We ran DFT-PBE on the (11-20) surface plane of HgZnTe2 (No. 156) (4.5 Å film) and found that its mean distance to the nearest neighbour is 2.646 Å, its distance between the film's outermost nuclei is 2.935 Å and its shortest distance between two atoms is 2.599 Å.

We ran DFT-r2SCAN on the (11-20) surface plane of Al5P2As3 (No. 160) (4.0 Å film) and found that its mean distance to the nearest neighbour is 2.336 Å, its distance between the film's outermost nuclei is 2.520 Å and its shortest distance between two atoms is 2.280 Å.

We ran DFT-PBEsol on a (111)-oriented film of strontium fluoride (SrF2) (about 10 Å thick, with Cl for the outermost F) and found that its mean distance to the nearest neighbour is 2.569 Å, its height between the outermost atoms is 9.836 Å and its distance from a replaced site to the nearest atom of the rest of the film is 2.824 Å.

When the (111) surface plane of fcc gold (11.8 Å film) is calculated with DFT-PBEsol, the mean distance to the nearest neighbour is 2.884 Å, the distance between the film's outermost nuclei is 9.467 Å and the shortest distance between two atoms is 2.883 Å.

When the (100) surface plane of Ag2CuAl (No. 119) (3.8 Å film) is calculated with DFT-PBEsol, the mean distance to the nearest neighbour is 2.626 Å, the distance between the film's outermost nuclei is 2.306 Å and the shortest distance between two atoms is 2.590 Å.

We ran DFT-PBE on the (110) surface plane of Tl2WCl6 (No. 225) (7.1 Å film) and found that its mean distance to the nearest neighbour is 2.577 Å, its distance between the film's outermost nuclei is 6.659 Å and its shortest distance between two atoms is 2.357 Å.

When the (001) surface plane of orthorhombic nickel germanide (No. 62) (8.8 Å film) is calculated with DFT-PBE, the mean distance to the nearest neighbour is 2.363 Å, the distance between the film's outermost nuclei is 7.668 Å and the shortest distance between two atoms is 2.351 Å.

When the (10-10) surface plane of NaLi6Sc (No. 166) (5.8 Å film) is calculated with DFT-PBEsol, the mean distance to the nearest neighbour is 2.929 Å, the distance between the film's outermost nuclei is 5.825 Å and the shortest distance between two atoms is 2.758 Å.

We ran DFT-PBE on the (010) surface plane of HfZrSi2 (No. 26) (5.3 Å film) and found that its mean distance to the nearest neighbour is 2.566 Å, its distance between the film's outermost nuclei is 4.218 Å and its shortest distance between two atoms is 2.425 Å.

We ran DFT-PBEsol on the (110) surface plane of CoCuAl (No. 216) (9.7 Å film) and found that its mean distance to the nearest neighbour is 2.341 Å, its distance between the film's outermost nuclei is 8.569 Å and its shortest distance between two atoms is 2.278 Å.

When a sheet of Ge2TeS is calculated with DFT-PBE, the mean distance to the nearest neighbour is 2.511 Å, the height between the outermost atoms is 3.157 Å, the lattice constant a is 5.945 Å, the lattice constant b is 5.999 Å, the mean distance from S to its 3 nearest neighbours is 2.457 Å and the mean distance from Te to its 3 nearest neighbours is 2.889 Å.

We ran DFT-PBE on the (100) surface of Sr2CuO3 (Immm) (7.1 Å film) and found that its mean distance to the nearest neighbour is 2.087 Å, its distance between the film's outermost nuclei is 5.400 Å and its shortest distance between two atoms is 1.931 Å.

We ran DFT-PBE on the (110) surface plane of fluorite-type platinum dialuminide (8.4 Å film) and found that its mean distance to the nearest neighbour is 2.522 Å, its distance between the film's outermost nuclei is 6.141 Å and its shortest distance between two atoms is 2.521 Å.

We ran DFT-PBEsol on a (001)-oriented film of tantalum carbide (TaC) (about 11 Å thick, with Nb for the outermost Ta) and found that its mean distance to the nearest neighbour is 2.173 Å, its height between the outermost atoms is 8.986 Å and its distance from a replaced site to the nearest atom of the rest of the film is 2.097 Å.

When the (010) surface plane of BaAl2Si2 (No. 62) (8.5 Å film) is calculated with DFT-PBE, the mean distance to the nearest neighbour is 2.637 Å, the distance between the film's outermost nuclei is 6.690 Å and the shortest distance between two atoms is 2.429 Å.

When the (001) surface plane of rock-salt magnesium oxide (8.5 Å film) is calculated with DFT-PBE, the mean distance to the nearest neighbour is 2.115 Å, the distance between the film's outermost nuclei is 6.429 Å and the shortest distance between two atoms is 2.105 Å.

When the (110) surface of SrCu2N2 (P2/m) (10.0 Å film) is calculated with DFT-PBEsol, the mean distance to the nearest neighbour is 1.986 Å, the distance between the film's outermost nuclei is 7.934 Å and the shortest distance between two atoms is 1.788 Å.

When the (11-20) surface plane of ZrSiC2 (No. 160) (6.6 Å film) is calculated with DFT-r2SCAN, the mean distance to the nearest neighbour is 1.923 Å, the distance between the film's outermost nuclei is 5.336 Å and the shortest distance between two atoms is 1.815 Å.

We ran DFT-PBEsol on the (110) surface plane of NiCu (No. 221) (7.9 Å film) and found that its mean distance to the nearest neighbour is 2.410 Å, its distance between the film's outermost nuclei is 6.333 Å and its shortest distance between two atoms is 2.406 Å.

When a two-dimensional structure of rhombohedral antimony selenide (2 layers) is calculated with PBE+D3(BJ), the mean distance to the nearest neighbour is 2.833 Å, the height between the outermost atoms is 16.28 Å and the mean spacing of the layers is 9.405 Å.

We ran DFT-PBEsol on the (110) surface of TiCo (Pm-3m) (10.4 Å film) and found that its mean distance to the nearest neighbour is 2.471 Å, its distance between the film's outermost nuclei is 8.431 Å and its shortest distance between two atoms is 2.350 Å.

When the (010) surface plane of TiTaNbC3 (No. 44) (4.4 Å film) is calculated with DFT-PBE, the mean distance to the nearest neighbour is 2.139 Å, the distance between the film's outermost nuclei is 2.357 Å and the shortest distance between two atoms is 2.106 Å.

When the (100) surface of β-GaAlO3 (C2/m) (11.8 Å film) is calculated with DFT-PBE, the mean distance to the nearest neighbour is 1.863 Å, the distance between the film's outermost nuclei is 9.964 Å and the shortest distance between two atoms is 1.824 Å.

We ran DFT-PBE on the (010) surface plane of Ba6SiGeI4 (No. 43) (7.1 Å film) and found that its mean distance to the nearest neighbour is 3.289 Å, its distance between the film's outermost nuclei is 3.907 Å and its shortest distance between two atoms is 3.087 Å.